Computed values

| Compound | Case | Theory | Remark | Energy of the heaped or upright form less the flat-lying form [eV] |
|---|---|---|---|---|
| magnesium cluster (n = 5) on a bare alpha-phase Al$_2$O$_3$(0001) substrate | no chemical reaction with the support | PBEsol | the same calculation in r2SCAN+rVV10 missed its lab check | 0.42 |
| a 3-atom Mg cluster on monolayer WSe2 | unreacted with the surface | PBEsol | the same calculation in r2SCAN+rVV10 missed its lab check; the program warned about an electronic state; the heaped form may be barely stable, or a saddle | 1.03 |
| Bi2 cluster adsorbed on Si(111) with 1 ML H (H to top Si atom ratio of 1:1) | no chemical reaction with the support | HSE06+D3(BJ)//r2SCAN+rVV10 | the same calculation in r2SCAN+rVV10 missed its lab check | 0.10 |
| 5-atom Pt nanocluster on adsorbate-free beta-Si$_3$N$_4$(0001) | no chemical reaction with the support | r2SCAN+rVV10 | this method missed its lab check; the surface is metastable, as it has a lower form | 0.72 |
| 5-atom Pt cluster on bare Ti-terminated TiN(111) | no chemical reaction with the support | RPBE | the same calculation in r2SCAN+rVV10 missed its lab check; a larger cell may hold a lower, longer shape; the slab's magnetism may be an artefact | 2.86 |
| a 6-atom Al cluster on monolayer h-BN | unreacted with the surface | HSE06+D3(BJ)//r2SCAN+rVV10 | the same calculation in r2SCAN+rVV10 missed its lab check | -0.55 |
| Au_6 on single-layer MoS$_2$ | no chemical reaction with the support | RPA@PBEsol//r2SCAN+rVV10 | the flat form isn't level; not checked against measurements; its convergence wasn't tested | -0.16 |
| Sb_6 on low-temperature (α) cristobalite SiO$_2$(101), 4.9 F·nm⁻² | no chemical reaction with the support | HSE06+D3(BJ)//r2SCAN+rVV10 | the same calculation in r2SCAN+rVV10 missed its lab check; the flat form isn't level | -2.11 |
| Ir5 cluster adsorbed on clean MgO(100) | no chemical reaction with the support | r2SCAN+rVV10 | this method missed its lab check; a larger cell may hold a lower, longer shape; the program warned about an electronic state; the flat form isn't level | -1.66 |
| Al(111)-supported Ti4 cluster | no chemical reaction with the support | PBEsol | the same calculation in r2SCAN+rVV10 missed its lab check | 0.99 |
| Rh6 adsorbed on single-layer 1T-PtSe$_2$ | no chemical reaction with the support | HSE06+D3(BJ)//r2SCAN+rVV10 | the same calculation in r2SCAN+rVV10 missed its lab check; rests on an intact structure that is metastable against reacting with the surface; the flat form isn't level | -0.19 |
| a 3-atom Ir cluster on bare α-MoO3(010) | unreacted with the surface | r2SCAN+rVV10 | this method missed its lab check | 0.88 |